Computed values

- Ca2La intermetallic [Cmcm]: r2SCAN modulus of elasticity in shear 11 GPa, Young's modulus E 29 GPa
- GeF2 [P212121]: r2SCAN+rVV10 modulus of elasticity in shear 12 GPa, Young's modulus E 29 GPa
- In5Te [P-1]: r2SCAN+rVV10 modulus of elasticity in shear 17 GPa, Young's modulus E 44 GPa
- ScTaRu2 intermetallic [Fm-3m]: PBEsol modulus of elasticity in shear 109 GPa, Young's modulus E 281 GPa
- BaAu2P4 (barium gold phosphide) [Fddd]: r2SCAN modulus of elasticity in shear 16 GPa, Young's modulus E 42 GPa
- Li2SrZn2Ge2 [R-3m]: r2SCAN modulus of elasticity in shear 41 GPa, Young's modulus E 94 GPa
- Li2MnTi3O8 (lithium manganese titanium oxide) [P31c]: r2SCAN+U modulus of elasticity in shear 56 GPa, Young's modulus E 146 GPa
- Li3Mg4Ga intermetallic [R-3m]: r2SCAN+rVV10 modulus of elasticity in shear 25 GPa, Young's modulus E 60 GPa
- L11 NiCu [R-3m]: r2SCAN modulus of elasticity in shear 81 GPa, Young's modulus E 214 GPa [experimental value: Cu0.5Ni0.5 (alloy, Fm-3m): Young's modulus 200 GPa (film, homogeneous annealed foil, (111) texture, in-plane, microtensile test)]
- Ag2 Cd1 Ge1 S1 Te3 [Cm]: r2SCAN+rVV10 modulus of elasticity in shear 14 GPa, Young's modulus E 38 GPa
- orthorhombic Ca2Si [Pnma]: r2SCAN modulus of elasticity in shear 24 GPa, Young's modulus E 60 GPa
- Cu2BeSnTe4 (copper beryllium tin telluride) [I-4]: r2SCAN modulus of elasticity in shear 27 GPa, Young's modulus E 70 GPa
- Fe3Ni [Cmmm]: r2SCAN modulus of elasticity in shear 52 GPa, Young's modulus E 144 GPa
- PrPd2Ga3 intermetallic [P6/mmm]: r2SCAN modulus of elasticity in shear 55 GPa, Young's modulus E 143 GPa
- Ba3As4 [Fdd2]: r2SCAN+rVV10 modulus of elasticity in shear 20 GPa, Young's modulus E 50 GPa
- Bi1 Cr1 O6 Te1 [P-31c]: r2SCAN modulus of elasticity in shear 71 GPa, Young's modulus E 185 GPa
- Al1 Cd1 Sb1 Te1 [R3m]: r2SCAN modulus of elasticity in shear 22 GPa, Young's modulus E 58 GPa
- Zr2NiAl3 intermetallic [R-3m]: r2SCAN modulus of elasticity in shear 95 GPa, Young's modulus E 230 GPa
- Ti4Al2CO [P-3m1]: r2SCAN modulus of elasticity in shear 111 GPa, Young's modulus E 269 GPa
- CuMnGaS3 (copper manganese gallium sulfide) [I-42d]: r2SCAN modulus of elasticity in shear 29 GPa, Young's modulus E 78 GPa
- As7 Ge4 In1 Rb2 [Cm]: r2SCAN modulus of elasticity in shear 15 GPa, Young's modulus E 36 GPa
- Ti3Ni2In [P4/mmm]: r2SCAN modulus of elasticity in shear 55 GPa, Young's modulus E 144 GPa
- Sb2 Se2 Te1 [Pnma]: r2SCAN+rVV10 modulus of elasticity in shear 14 GPa, Young's modulus E 36 GPa
- Al1 Ge1 Te3 [P-31m]: r2SCAN+D4 modulus of elasticity in shear 16 GPa, Young's modulus E 39 GPa